According to HSE, CaMg2Au6 (space group Immm, No. 71) has a calculated energy band gap of 0.0 eV.
According to r²SCAN, Sc2RuIn (space group P4/mmm, No. 123) has a calculated energy band gap of 0.0 eV.
According to GW (G0W0@r2SCAN), NaBaPdH3 (space group P63/mmc, No. 194) has a calculated energy band gap of 2.7 eV.
According to HSE, NaSrLaH6 (space group P3, No. 143) has a calculated energy band gap of 4.0 eV.